Simulation summary

Q: What does r2SCAN + harmonic transition-state theory give for He migration by the interstitial mechanism in Ir in Fm-3m (remark: not checked against measurements; most of the impurity would be trapped at vacancies, so a measured diffusivity would be lower)?
A: The common logarithm of the diffusion constant in m² s⁻¹ at 100 °C is -9.4, the common logarithm of the diffusion constant in m² s⁻¹ at 400 °C is -8.5, the common logarithm of the diffusion constant in m² s⁻¹ at 800 °C is -8.2, the Arrhenius activation energy Ea of diffusion at 400 °C is 0.12 eV and the base-10 logarithm of the Arrhenius prefactor for diffusion in m²/s at 400 °C is -7.5.

Task: estimate the r2SCAN + defect scattering theory result for Co_Al in Ru2Al3 in I4/mmm (Al site with multiplicity 2 and Wyckoff letter a) (remark: not checked against measurements; it's magnetic in only some functionals).
Answer: direction-averaged residual resistivity per atomic percent in the dilute limit 37.5 μΩ cm per at.%, specific residual resistivity along the a axis (dilute limit) 30.1 μΩ cm per at.% and residual resistivity increase per at.% of defects along [001], dilute limit 52.2 μΩ cm per at.%

Q: What does HSE06 ΔSCF on r2SCAN geometries give for Te_O in bixbyite indium oxide in Ia-3 (charge 0, atom: O with 4 In at 2.10 to 2.57 Å and 1 Te at 2.68 Å, 2.7 Å from the defect) (remark: such values missed their lab check)?
A: The O 1s core-level binding energy shift from the defect-free crystal is -0.64 eV.

Task: estimate the rev-vdW-DF2 result for pyridine adsorbed on bare TiN(111), ending in Ti (undissociated, 1.08 molecules/nm²).
Answer: closest bonding distance of adsorbate N to surface Ti 2.12 angstrom

Task: estimate the RPBE//rev-vdW-DF2 result for the MoO2Br2 + B → MoO2Br + BBr reaction with all species adsorbed on Mo(111) (remark: only an estimate, as no saddle converged; a reactant or product has no intact minimum).
Answer: activation energy Ea (reference: reactants adsorbed separately) 0.86 eV

Q: What does r2SCAN+rVV10 give for the reaction Si-F + HBr → Si-Br + HF of one molecule with one Si-F bond in fluorinated silicate glass (SiOF) containing 7 at.% F (Si36F8O68 cell) (at one 1.58 Å bond picked for a low transition state, with the attacked Si bonded to 1 F and 3 O, and the leaving F to 1 Si, before the molecule comes) (remark: the glass is a bond-switching model)?
A: The Bader charge on Si at the site of attack is 3.28 e and the Bader charge on the leaving F atom is -0.84 e.

Task: estimate the transition-state theory with Eckart tunneling on PW6B95-D3(BJ)//ωB97X-D3(BJ) result for the gas-phase reaction between SiH2(CH3)2 and OH yielding SiH2(CH2)(CH3) and H2O by abstraction.
Answer: log10 of the high-pressure-limit rate constant (cm³ molecule⁻¹ s⁻¹) at 100 °C -11.6, log10 of the high-pressure-limit rate constant (cm³ molecule⁻¹ s⁻¹) at 200 °C -11.7, log10 of the high-pressure-limit rate constant (cm³ molecule⁻¹ s⁻¹) at 300 °C -11.7 and log10 of the high-pressure-limit rate constant (cm³ molecule⁻¹ s⁻¹) at 400 °C -11.7

Q: What does BEEF-vdW on rescaled rev-vdW-DF2 geometries give for a single B_Al defect 2.8 Å beneath the Al-terminated RuAl(100) surface (remark: the same calculation in rev-vdW-DF2 missed its lab check on pure metals)?
A: The E_form(B_Al) with respect to BH3(g) − 3/2 H2(g) and solid Al is 1.52 eV and the segregation energy E_seg with respect to the same type of site at a depth of 5.8 Å (negative if this site is favoured) is 0.24 eV.